Q: What does r2SCAN give for ZnAs (space group Pbca)?
A: The elastic modulus c44 is 31.1 GPa, the elastic modulus c55 is 57.5 GPa and the elastic modulus c66 is 47.6 GPa.

Q: What does r2SCAN give for Ni2Cu3Zn4 (space group C2/m)?
A: The elastic modulus c44 is 84.4 GPa, the elastic modulus c55 is 46.6 GPa, the elastic modulus c66 is 97.0 GPa, the elastic modulus c15 is 43.3 GPa, the elastic modulus c25 is -11.0 GPa and the elastic modulus c35 is -28.8 GPa.

Task: estimate the r²SCAN+rVV10 result for NbV2S6 (space group C2/m).
Answer: elastic modulus c44 39.2 GPa, elastic modulus c55 35.0 GPa, elastic modulus c66 28.3 GPa, elastic modulus c15 11.0 GPa, elastic modulus c25 0.6 GPa and elastic modulus c35 26.2 GPa

Q: What does r2SCAN give for Pd4PtBi (space group C2/m)?
A: The elastic modulus c44 is 35.7 GPa, the elastic modulus c55 is 28.9 GPa, the elastic modulus c66 is 39.1 GPa, the elastic modulus c15 is 15.0 GPa, the elastic modulus c25 is -19.1 GPa and the elastic modulus c35 is 1.8 GPa.

Task: estimate the r2SCAN result for KCu4AsS4 (space group P2_1).
Answer: elastic modulus c11 78.3 GPa, elastic modulus c12 32.6 GPa, elastic modulus c13 36.4 GPa, elastic modulus c22 73.2 GPa, elastic modulus c23 32.5 GPa and elastic modulus c33 75.7 GPa

Q: What does r2SCAN give for Sc2Si3 (space group Fdd2)?
A: The elastic modulus c44 is 48.0 GPa, the elastic modulus c55 is 50.9 GPa and the elastic modulus c66 is 63.2 GPa.

Task: estimate the r²SCAN+U result for CoCrV4O12 (space group P1).
Answer: elastic modulus c44 30.4 GPa, elastic modulus c55 35.6 GPa, elastic modulus c66 33.3 GPa, elastic modulus c14 -0.8 GPa, elastic modulus c15 0.6 GPa and elastic modulus c16 5.7 GPa

Q: What does r2SCAN give for TbPdSb2 (space group P4/nmm)?
A: The elastic modulus c11 is 116 GPa, the elastic modulus c12 is 49.9 GPa, the elastic modulus c13 is 58.7 GPa, the elastic modulus c33 is 110 GPa, the elastic modulus c44 is 32.9 GPa and the elastic modulus c66 is 30.5 GPa.

Q: What does r2SCAN give for MnFeCoSb (space group F-43m)?
A: The elastic modulus c11 is 272 GPa, the elastic modulus c12 is 141 GPa and the elastic modulus c44 is 125 GPa.

Q: What does r2SCAN give for CaSiB (space group P-6m2)?
A: The elastic modulus c11 is 267 GPa, the elastic modulus c12 is 54.0 GPa, the elastic modulus c13 is 31.2 GPa, the elastic modulus c33 is 158 GPa and the elastic modulus c44 is 73.1 GPa.

Q: What does r2SCAN give for PbNbS2 (space group P6_3/mmc)?
A: The elastic modulus c11 is 155 GPa, the elastic modulus c12 is 52.3 GPa, the elastic modulus c13 is 20.8 GPa, the elastic modulus c33 is 182 GPa and the elastic modulus c44 is 6.9 GPa.

Q: What does r2SCAN give for Pd9Te4 (space group P21/c)?
A: The elastic modulus c44 is 33.9 GPa, the elastic modulus c55 is 26.4 GPa, the elastic modulus c66 is 20.4 GPa, the elastic modulus c15 is -4.8 GPa, the elastic modulus c25 is -1.8 GPa and the elastic modulus c35 is -6.1 GPa.

Q: What does r²SCAN+rVV10 give for Ba6P3N (space group R-3)?
A: The elastic modulus c11 is 51.9 GPa, the elastic modulus c12 is 25.9 GPa, the elastic modulus c13 is 23.1 GPa, the elastic modulus c33 is 25.3 GPa, the elastic modulus c44 is 9.7 GPa and the elastic modulus c14 is -2.5 GPa.

Q: What does r2SCAN give for Bi2MgZrO6 (space group R3)?
A: The elastic modulus c15 is 1.7 GPa.

Q: What does r2SCAN give for Ba2MgCu2 (space group P4/mbm) (remark: elastically unstable)?
A: The elastic modulus c11 is 20.2 GPa, the elastic modulus c12 is 29.3 GPa, the elastic modulus c13 is 20.5 GPa, the elastic modulus c33 is 42.5 GPa, the elastic modulus c44 is 17.7 GPa and the elastic modulus c66 is 18.5 GPa.

Task: estimate the r²SCAN+U result for MgMn3O(PO4)3 (space group P2_1/m).
Answer: elastic modulus c44 51.9 GPa, elastic modulus c55 30.9 GPa, elastic modulus c66 51.6 GPa, elastic modulus c15 11.9 GPa, elastic modulus c25 -4.7 GPa and elastic modulus c35 -4.9 GPa

Task: estimate the r2SCAN result for Y2AgAl3 (space group Cm).
Answer: elastic modulus c44 58.8 GPa, elastic modulus c55 42.1 GPa, elastic modulus c66 62.7 GPa, elastic modulus c15 1.6 GPa, elastic modulus c25 5.4 GPa and elastic modulus c35 8.0 GPa

Task: estimate the r2SCAN result for ScMg3Ag2 (space group Pmc2_1).
Answer: elastic modulus c11 96.5 GPa, elastic modulus c12 48.7 GPa, elastic modulus c13 52.4 GPa, elastic modulus c22 99.4 GPa, elastic modulus c23 43.7 GPa and elastic modulus c33 61.2 GPa

Task: estimate the r²SCAN+rVV10 result for La4Si4I3 (space group C2/m).
Answer: elastic modulus c46 -7.4 GPa

Q: What does r2SCAN give for MnSn2 (space group I4/mcm)?
A: The elastic modulus c11 is 113 GPa, the elastic modulus c12 is 29.8 GPa, the elastic modulus c13 is 26.0 GPa, the elastic modulus c33 is 113 GPa, the elastic modulus c44 is 25.7 GPa and the elastic modulus c66 is 37.3 GPa.

Task: estimate the r2SCAN result for Ag2MgSiS4 (space group I-4).
Answer: elastic modulus c11 79.9 GPa, elastic modulus c12 55.0 GPa, elastic modulus c13 55.0 GPa, elastic modulus c33 75.7 GPa, elastic modulus c44 19.7 GPa and elastic modulus c66 25.4 GPa

Task: estimate the r2SCAN result for Mn2Pd3Sn (space group C2/m).
Answer: elastic modulus c44 52.4 GPa, elastic modulus c55 37.2 GPa, elastic modulus c66 68.1 GPa, elastic modulus c15 31.7 GPa, elastic modulus c25 -26.0 GPa and elastic modulus c35 -14.0 GPa

Q: What does r²SCAN+U give for MgFe3(PO4)3 (space group P1)?
A: The elastic modulus c44 is 13.2 GPa, the elastic modulus c55 is 15.9 GPa, the elastic modulus c66 is 27.0 GPa, the elastic modulus c14 is -14.4 GPa, the elastic modulus c15 is 1.4 GPa and the elastic modulus c16 is 2.4 GPa.

Q: What does r2SCAN give for Zr3Cu4Ge2 (space group P-62m)?
A: The elastic modulus c11 is 228 GPa, the elastic modulus c12 is 87.2 GPa, the elastic modulus c13 is 114 GPa, the elastic modulus c33 is 226 GPa and the elastic modulus c44 is 109 GPa.